Computed values

DD-PBE0 on HSE06 geometries run on GaP, S-vacancy pair (SP–VGa), net charge -1, electron spin 1/2, roughly Cs local symmetry finished: N↑ − N↓ summed over all Ga atoms = 0.11 electrons, N↑ − N↓ summed over all P atoms = 0.88 electrons, N↑ − N↓ summed over all S atoms = 0.01 electrons